{"compound": "HfCoSi", "space_group": "Pnma", "method": "PET-OMat-S (machine-learned potential)", "atomic volume [Å3/atom]": 14}
{"compound": "La₄SnAsS₂", "space_group": "P2/m", "system": "Pb substituting for As (Pb_As), substituted fraction x = 1/4", "method": "r²SCAN", "lattice constant a [Å]": 7.529, "b-axis lattice constant [Å]": 4.400, "lattice constant c [Å]": 7.627, "mean dopant–neighbour distance over the 6 closest atoms [Å]": 3.195, "relative change in volume per atom [%]": 1.432}
{"compound": "MnAsS4", "space_group": "C2/m", "system": "sheet, 1 layer", "method": "rVV10", "calculated band gap [eV]": 0.0}
{"compound": "Cs₂BaI₄ (010) surface", "space_group": "C2/m", "system": "10.1-Å-thick slab", "method": "HSE12", "calculated band gap [eV]": 4.7}
{"compound": "Fe₅Ir", "space_group": "Cmmm", "method": "OFR2", "calculated band gap [eV]": 0.0}
{"compound": "D022 TaNi₃ (100) surface", "space_group": "I4/mmm", "system": "7.2-Å-thick slab", "method": "HSE", "near-Fermi-level density of states (DOS, window half-width ≈ 0.2 eV) [states/eV per atom]": 0.467}
{"compound": "V₃Mo₄", "space_group": "R3̄", "system": "neutral Mo-on-vanadium antisite defect (Mo_V), 28-site supercell", "method": "r²SCAN", "near-Fermi-level density of states (DOS, window half-width ≈ 0.4 eV) [states/eV per atom]": 0.653}
{"compound": "LaYBC2", "space_group": "I4mm", "method": "WC", "remark": "doubtful: it includes the strain energy of another functional's geometry", "E_f [eV/atom]": -0.4}
{"compound": "cesium tetrafluoroarsenate(III)", "space_group": "C2", "system": "(100) facet, 11.4-Å-thick slab", "method": "HSE", "electron affinity χ [eV]": 1.5}
{"compound": "ZrIr₄Sn₆", "system": "(001) surface slab, ~10 Å thick, indexed on the ordered crystal's axes", "method": "r²SCAN", "near-Fermi-level density of states (DOS, window half-width ≈ 0.2 eV) [states/eV per atom]": 0.467}
{"compound": "InGaAsSb", "space_group": "P3m1", "system": "Pb substituting for In, 1 in 9", "method": "HSE", "remark": "doubtful: it includes the strain energy of another functional's geometry", "substitution energy E_sub [eV]": 1.4}
{"compound": "NiAlNO (101) surface", "space_group": "P4/nmm", "system": "9.4-Å-thick slab", "method": "HSE", "near-Fermi-level density of states (DOS, window half-width ≈ 0.2 eV) [states/eV per atom]": 0.120}
{"compound": "CaBi₂O₄", "space_group": "C2/m", "method": "GGA-PBEsol", "lattice constant a [Å]": 11.22, "b-axis lattice constant [Å]": 3.503, "lattice constant c [Å]": 6.573, "crystal density [g cm⁻³]": 7.235, "average nearest-neighbour interatomic distance [Å]": 2.207, "angle β between the conventional lattice vectors a and c [degrees]": 111.9}
{"compound": "La₅Ag₂Zn", "space_group": "I4/mcm", "system": "neutral La vacancy defect (Vac_La) (14-fold site), 32-site supercell", "method": "GGA-PBEsol", "near-Fermi-level density of states (DOS, window half-width ≈ 0.4 eV) [states/eV per atom]": 1.158}
{"compound": "Mg₃HfZr₂N₆", "space_group": "C2/m", "method": "GGA-PBEsol", "hole eff. mass (directional harmonic avg.) [m₀]": 0.477, "Voigt–Reuss–Hill shear modulus [GPa]": 134.8, "Young's modulus (Voigt–Reuss–Hill average) [GPa]": 327.4, "max. Γ phonon freq. (computed cell) [cm-1]": 634.4, "E_mix (ref. MgHfN₂ and MgZrN₂, both R3̄m) [meV/atom]": 0.964, "Voigt-Reuss-Hill Poisson ratio ν_VRH": 0.215}
{"compound": "alpha-Sr₂VO₄", "space_group": "I4/mmm", "system": "K substituting for Sr (K_Sr), substituted fraction x = 1/10", "method": "r2SCAN+rVV10", "near-Fermi-level density of states (DOS, window half-width ≈ 0.4 eV) [states/eV per atom]": 0.251, "spin polarization near the Fermi level [%]": 88.33, "net μ_spin per cell [μB]": 3.951, "maximum local spin moment [μB]": 0.720}
{"compound": "wurtz-stannite MgCu₂SiS₄", "system": "Re substituting for Cu (Re_Cu), substituted fraction x = 1/8", "method": "HSE", "substitution energy E_sub [eV]": 4.7}
{"compound": "InGa3", "system": "(100) film, about 8 Å thick ({110} on the underlying tetragonal axes)", "method": "HISS", "near-Fermi-level density of states (DOS, window half-width ≈ 0.2 eV) [states/eV per atom]": 0.307}
{"compound": "Mn₂NiAl₃ (110) surface", "space_group": "P4/mmm", "system": "5.9-Å-thick slab", "method": "GGA-PBEsol", "workfunction [eV]": 4.7}
{"compound": "LaY2ScO6", "space_group": "Cm", "method": "r2SCAN+D3(BJ)", "hole eff. mass (directional harmonic avg.) [m₀]": 1.170}
{"compound": "AgIn₂SbTe₂ (100) surface", "space_group": "Cmc2₁", "system": "13.7-Å-thick slab", "method": "r2SCAN+D4", "ionization energy [eV]": 4.6}
{"compound": "RbHgTlCl6", "space_group": "P312", "method": "HSE", "remark": "doubtful: it includes the strain energy of another functional's geometry", "E_f [eV/atom]": -1.0}
{"compound": "NbV3O8", "space_group": "C2/m", "method": "r²SCAN", "average bond length from V to its 4 closest atoms [Å]": 1.851, "average bond length from Nb to its 4 closest atoms [Å]": 2.004}
{"compound": "ScHfN₂ (110) surface", "space_group": "P4/mmm", "system": "11.2-Å-thick slab", "method": "DFT-LDA", "remark": "doubtful: it includes the strain energy of another functional's geometry", "surface energy σ [J/m^2]": 2.0}